{"compound": "GaAl2PSb2", "space_group": "Cm", "method": "MS2", "calculated width of the largest electronic gap close to E_F [eV]": 1.044, "calculated energy gap between occupied and unoccupied states [eV]": 1.044}
{"compound": "CuSbSn", "space_group": "P3m1, trigonal", "method": "optB88-vdW", "D(E) averaged from about 0.4 eV below to about 0.4 eV above E_F [states/eV per atom]": 0.416}
{"compound": "CuIn3Pd4", "space_group": "P4/mmm, tetragonal", "system": "Cd-on-Pd substitution (8-fold site), 1 out of 16", "method": "TM", "remark": "doubtful: it includes the strain energy of another functional's geometry", "substitutional energy [eV]": 1.71}
{"compound": "AlAuCu2Mg4", "space_group": "C2/m, monoclinic", "method": "DFT-PBEsol", "V/N [Å³/atom]": 16.6}
{"compound": "B8Fe15Pd", "space_group": "Imm2, orthorhombic", "method": "hybrid DFT (HSE06)", "D(E) averaged from about 0.4 eV below to about 0.4 eV above E_F [states/eV per atom]": 0.287, "DOS spin polarization near E_F [%]": -18.64, "maximum local spin moment [μB]": 2.925}
{"compound": "Y4Rh2Au", "system": "(10-11) film, about 12 Å thick (on the ordered crystal's own axes), with Lu for the outermost Y", "method": "DFT (r2SCAN)", "D(E) averaged from about 0.2 eV below to about 0.2 eV above E_F [states/eV per atom]": 0.714}
{"compound": "CMo2N2Ta", "space_group": "P-6m2, hexagonal", "system": "(11-20)-oriented surface, 8.7 Å thick layer", "method": "r2SCAN+SOC", "D(E) averaged from about 0.2 eV below to about 0.2 eV above E_F [states/eV per atom]": 0.391}
{"compound": "HgPbSn2Te4", "space_group": "Pmmm, orthorhombic", "system": "Cu-on-Sn substitution, 1 out of 8", "method": "DFT (r2SCAN)", "remark": "doubtful: the cells may differ in a second way, such as a distortion that only some of them made, so their differences needn't come from the stated change", "substitutional energy [eV]": 1.06}
{"compound": "Hf5CuZn4", "space_group": "P4/mmm", "method": "r2SCAN+SOC", "D(E) averaged from about 0.2 eV below to about 0.2 eV above E_F [states/eV per atom]": 0.672}
{"compound": "CuSiZr", "space_group": "Pnma, orthorhombic", "system": "Mn-on-Cu substitution, 1 out of 8", "method": "TASK", "D(E) averaged from about 0.4 eV below to about 0.4 eV above E_F [states/eV per atom]": 0.422}
{"compound": "ZrGe2O6", "space_group": "C2/c", "system": "Sn substituting for Zr, 1 in 4", "method": "hybrid DFT (HSE06)", "remark": "doubtful: it includes the strain energy of another functional's geometry", "substitutional energy [eV]": 6.10}
{"compound": "Mo2RuCu", "space_group": "P4mm", "system": "(110) surface, 4.5 Å film", "method": "DFT-PBEsol", "E_vac − E_F [eV]": 4.67}
{"compound": "ordered Sr0.5Ca0.5F", "space_group": "R-3m, rhombohedral", "system": "(10-10)-oriented surface, 11.8 Å thick layer", "method": "r2SCAN+SOC", "E_vac − E_F [eV]": 2.71}
{"compound": "La4OSn2", "space_group": "I4/mmm, tetragonal", "system": "(100)-oriented surface, 7.2 Å thick layer", "method": "HSE12s", "calculated bandgap [eV]": 0.00}
{"compound": "GeO4Ra2", "space_group": "I4/mmm, tetragonal", "method": "HSE12s", "calculated E_g^dir [eV]": 4.455}
{"compound": "HfMn4V", "space_group": "F-43m, cubic", "method": "DFT (r2SCAN)", "remark": "doubtful", "D(E) averaged from about 0.4 eV below to about 0.4 eV above E_F [states/eV per atom]": 0.787, "DOS spin polarization near E_F [%]": 27.58, "maximum local spin moment [μB]": 2.326}